Calculated properties

At the DFT-PBEsol level, the band of the Hf-O stretch of O bonded to Hf and Mo (mixed with the skeletal bend at Mo bonded to Cl, N and four O; the lower in wavenumber of 2 such; one mode per cell) at the reacting site after the step N-H* + MoO2Cl2 → N-MoO2Cl* + HCl on aminated monoclinic-phase HfO₂(001) surface with 3.8 nm⁻² bridging NH₂ plus 3.8 nm⁻² bridging OH (simulation cell of 1.1 nm²) (remark: not checked against measurements; the product may have lower forms; less sure, as it couples to atoms that were held; rough, from few k-points) shows an in-plane IR intensity per cell (x + y) of 30 km/mol.
According to rev-vdW-DF2 on r2SCAN+rVV10 geometries, one HF molecule in amorphous SiO₂ structure of typical density obtained via bond-switching moves (at one cell's bottleneck, in a ring of 7 Si and 7 O atoms, centred 2.45 Å from the nearest atom of the undisturbed glass, closest contact H to O 1.62 Å) (remark: not checked against measurements; the glass is a bond-switching model) has an Ea for permeation (highest transition state on the easiest route through the glass vs. the free gas) of 0.05 eV and a diffusion activation energy ED (maximum along the most favourable pathway through the glass, measured from the most stable site) of 0.49 eV.